Computed values

compound  space group  case  method  result
Ag3VTe4  P-43m, No. 215  -  r²SCAN+rVV10  density 5.82 g/cm³; energy above competing phases 102 meV/atom; cohesive energy 3.18 eV/atom
Mo12Ge11Si13H  Pm, No. 6  without spin polarization  DFT (r2SCAN)  density 7.17 g/cm³; cohesive energy 4.98 eV/atom; states at Fermi level 0.086 per eV per atom